Computed values

amorphous SiO2 with 4.1×10¹⁴ OH/cm², tricarbonyl(trimethylenemethane)ruthenium adsorbed on a full inhibitor layer of butylphosphonic acid (bound by BuPO3H2 + OH* → PC4H10O3* + H2O; 3.4 per nm²), less one molecule per cell,, surface cell area 1.45 nm², p = 10 Pa
functional: transition-state theory on rev-vdW-DF2//r2SCAN+rVV10
remark: not checked against measurements; one patch of a glass that a learned potential made; the slab has a lower form; with estimated vibrations
log10 of the equilibrium fractional coverage by the intact molecule, ignoring reactions (250 °C): -8.7